DFT results

Calculations on H2O adsorbed on a full inhibitor layer of (dimethylamino)trimethylsilane (bound by SiMe3(NMe2) → SiC5H14N* + ½ H2; 2.0 per nm²) on clean Mo(110) surface (1.54 nm² cell) with r2SCAN+rVV10 (remark: includes a rearrangement of the surface) yield a change in the cell's dipole moment on adsorption (positive if its positive end points outward) of 0.02 e Å, a change in work function on adsorption of -0.02 eV, a zero-point correction to the adsorption energy of 0.06 eV and a harmonic entropy of adsorption (250 °C, 1 bar) of -136 J/(mol K).